## C7H3BaNO4 [C2/c]
r2SCAN+rVV10 results
mean electron mass: 6.00 m_e

## FrNd(SO4)2 [P-3]
DFT (r2SCAN) results
mean electron mass: 1.90 m_e

## Ba-Sr-Bi compound Ba2SrBi2 [P-3m1]
r2SCAN+rVV10 results
mean electron mass: 0.37 m_e

## Ra2NbVO6 [I4/mmm]
r2SCAN+U results
mean electron mass: 0.69 m_e